{"formula": "SnGe7Si4", "sg": "P3m1", "case": "+1% biaxial strain in the (0001) plane", "xc": "DFT (LDA)", "volume [Å^3/atom]": 22}
{"formula": "ZrNb3O8", "sg": "Cmmm", "xc": "DFT-r2SCAN", "volume [Å^3/atom]": 12}
{"formula": "ordered Sn0.5Ge0.5Se", "sg": "Pmn2_1, orthorhombic", "xc": "rev-vdW-DF2", "volume [Å^3/atom]": 25}
{"formula": "defect chalcopyrite ZnGa2Se4", "sg": "I-4", "xc": "DFT-PBE", "volume [Å^3/atom]": 25}
{"formula": "ZrNbRu2Si2", "sg": "Pm, monoclinic", "case": "uniaxial [100] strain of +2%", "xc": "DFT-PBE", "volume [Å^3/atom]": 16}
{"formula": "Ni2GaAs", "sg": "Pmn2_1, orthorhombic", "case": "uniaxial [010] strain of +2%", "xc": "DFT-PBE", "volume [Å^3/atom]": 14}
{"formula": "ordered Cd0.125Zn0.875S0.75Te0.25", "sg": "P3m1, trigonal", "case": "(11-20) biaxial strain, ε = +1.5%", "xc": "PET-OMAD-S (machine-learned potential)", "volume [Å^3/atom]": 22}
{"formula": "RuNiAl2", "sg": "P4/mmm", "xc": "PET-MAD-S 1.6 (machine-learned potential)", "volume [Å^3/atom]": 13}
{"formula": "ordered TiGaSn0.5Ge0.5", "sg": "P4mm, tetragonal", "case": "uniaxial [110] strain of +1%", "xc": "DFT-PBEsol", "volume [Å^3/atom]": 18}
{"formula": "ordered SrZr0.5Ti0.5O3", "sg": "Pmm2, orthorhombic", "xc": "DFT-PBE", "volume [Å^3/atom]": 14}
{"formula": "In2SbAs", "sg": "P-4m2", "case": "+3% uniaxial strain along [001]", "xc": "DFT-r2SCAN", "volume [Å^3/atom]": 32}
{"formula": "ordered Si0.5Ge0.5", "sg": "Pmma, orthorhombic", "xc": "PET-OMat-S (machine-learned potential)", "volume [Å^3/atom]": 22}